First-principles data

| crystal | space group | theory | result | experiment |
|---|---|---|---|---|
| MgAl2H8 | P-3m1 | r2SCAN | density 1.04 g/cm³; energy above competing phases 44 meV/atom; cohesive energy 2.59 eV/atom | density = 1.1 g/cm³ |
| Ce2B7C | Pmc21 | PBE | density 6.03 g/cm³; energy above competing phases 23 meV/atom; cohesive energy 6.59 eV/atom; states at Fermi level 0.76 per eV per atom | - |